Q: What does r2SCAN + Kubo-Greenwood on PBEsol geometries give for randomly placed interstitial O atoms in VSi2 [P6222] (5.8 per 100 lattice sites, begun with parallel moments, atoms at rest, averaged over directions) (remark: not checked against measurements; the host has few or slow carriers, so it may be off severalfold; some moments ended antiparallel, which may not be the lowest order; the interstitials may not be on their most stable site; another site could change it twofold or more; not fully relaxed; this functional tends to overestimate metals' moments)?
A: The spin-up residual resistivity (spin parallel to the initial moments) is 510 uOhm cm and the spin-down residual resistivity (spin antiparallel to the initial moments) is 450 uOhm cm.

Task: estimate the PBEsol + Kubo-Greenwood result for anti-site disordering in tetragonal iron disilicide [P4/mmm] (long-range order 0.74, with 1 for full order and 0 for random, initialized ferromagnetically, frozen ions, averaged over crystal directions) (remark: not checked against measurements; the true value may be far higher, owing to localization; the host has few or slow carriers, so it may be off severalfold; not fully relaxed).
Answer: spin-up residual resistivity (spin parallel to the initial moments) 620 uOhm cm and spin-down residual resistivity (spin antiparallel to the initial moments) 760 uOhm cm